Calculated properties

CaKAs (space group Pnma) by r²SCAN+rVV10 → net spin moment 0.00 Bohr magnetons per atom
AlInNa₂S₄ (space group I4̄) by r²SCAN+rVV10 → net spin moment 0.00 Bohr magnetons per atom
Zr₂Hf₃N₆ (space group C2/m) by r2SCAN meta-GGA → net spin moment 0.00 Bohr magnetons per atom
TaNSe (space group P2₁3) by r2SCAN meta-GGA → net spin moment 0.00 Bohr magnetons per atom
Zn₅AgRh₄ (space group P4/m) by r2SCAN meta-GGA → net spin moment 0.00 Bohr magnetons per atom
BiCaO₃ (space group Pnma) by r2SCAN meta-GGA → net spin moment 0.00 Bohr magnetons per atom
Li7Fe6O13 (space group P1) by HSE06 hybrid DFT → net spin moment 0.04 Bohr magnetons per atom
Cr(OH)F₂·H₂O (space group Cmc2₁) by r²SCAN+U+rVV10 → net spin moment 0.00 Bohr magnetons per atom
Ag₃F₈ (space group P2₁/c) by r²SCANh → net spin moment 0.00 Bohr magnetons per atom
ScHO (space group F-43m) by r²SCAN+rVV10 → net spin moment 0.00 Bohr magnetons per atom
Pb₃BaLi₂ (space group P6/mmm) by r2SCAN meta-GGA → net spin moment 0.00 Bohr magnetons per atom
KAs₂BrCl₆ (space group Ima2) by r²SCAN+rVV10 → net spin moment 0.00 Bohr magnetons per atom